Simulation summary

Y7Ni2Te2 (Imm2) by r2SCAN meta-GGA => E_form -0.74 eV atom⁻¹
BiZnSr3 (C2/m, #12) by r²SCAN+rVV10 => logarithmic volume derivative of the magnetic moment 1.88, bulk modulus of elasticity 23.8 GPa
YSc4Al2 (R-3m) by r2SCAN meta-GGA => E_form -0.27 eV atom⁻¹
WV14Hf (Cmmm, #65) by r2SCAN meta-GGA => Hf 5d electron count per atom (filled states) 3.4, Hf 5d-band center vs. EF (occupied states) -2.07 eV, V 3d electron count per atom (filled states) 4.0, V 3d-band center vs. EF (occupied states) -1.49 eV, W 5d electron count per atom (filled states) 5.2, W 5d-band center vs. EF (occupied states) -2.20 eV
Bi2AgO3F (P21/m, #11) by r²SCAN+rVV10 shifted to the HSE06 gap => RI (long-wavelength limit) 2.29, electronic dielectric constant 5.27, index of refraction n for 589 nm light 2.41, zero-frequency electronic birefringence Δn(0) 0.144, birefringence (λ = 589 nm) 0.170, direct absorption onset at α = 1 μm⁻¹ 2.98 eV
Zn3CuZr (P21/m, #11) by r2SCAN meta-GGA => elastic modulus c11 134 GPa, elastic modulus c12 86.8 GPa, elastic modulus c13 103 GPa, elastic modulus c22 202 GPa, elastic modulus c23 78.1 GPa, elastic modulus c33 187 GPa
chalcopyrite BeSiAs2 (I-42d, #122) by r2SCAN meta-GGA => average atomic basin volume of beryllium from Bader analysis 2.6 Å^3, average atomic basin volume of silicon from Bader analysis 13.1 Å^3, average atomic basin volume of arsenic from Bader analysis 30.0 Å^3
Er2LaRb3Te6 (C2/m, #12) by r²SCAN+rVV10 => atomic volume 37.5 Å³ per atom
Zn8AuY3 (R3m, #160) by r2SCAN meta-GGA => DOS(EF) (with SOC) 0.43 per eV per atom
GaIr2BaGe (P4/nmm, #129) by r2SCAN meta-GGA => mean imaginary dielectric constant ε₂ due to interband transitions at wavelengths of 800 to 2500 nm 32
Ag2GeSbTe4 (P2/m, #10) by r²SCAN+rVV10 => average atomic basin volume of silver from Bader analysis 20.2 Å^3, average atomic basin volume of germanium from Bader analysis 19.9 Å^3, average atomic basin volume of antimony from Bader analysis 24.5 Å^3, average atomic basin volume of tellurium from Bader analysis 31.4 Å^3
Ca4GeAs (P4/mmm, #123) by r2SCAN meta-GGA => abs. cross section per particle volume (small sphere in water, 400–700 nm) 9.5 μm²/μm³, abs. cross section per particle volume (small sphere in water, 700–1350 nm) 2.4 μm²/μm³